Computed values

Calculations on the GdScO3(021) surface (space group Pnma) with r2SCAN meta-GGA yield a surface formation energy of 1.62 J m-2.